Calculations on the carbon–carbon complex (C$_{\mathrm{Si}}$–C$_{\mathrm{i}}$) in Si (charge 0, spin 1, about D2d symmetry, nucleus: Si with 4 Si at 2.35 Å, 5.49 Å from the atom with the most spin, mean of 8 alike) with PBEsol on HSE06 geometries (remark: the isotropic part lacks core polarization) yield an A$_{iso}$(²⁹Si) of -7.75 MHz and an anisotropic part b of the silicon-29 hyperfine interaction (where A∥ = a + 2b) of -0.51 MHz.